Computed values

With DFT-r2SCAN, we obtain for interstitial boron near the Si(001)/SiO2 interface (model 2) (0.6 Å into the Si from interface 1, bonded to 2 O + 1 Si at charge +1, bonded to 2 O + 1 Si at charge -1) (remark: one site in one model; includes a wider rearrangement of the stack; not converged with the cell's size; the same calculation in HSE06 missed its lab check) a transition level above valence band of Si (+1/0) of 0.11 eV.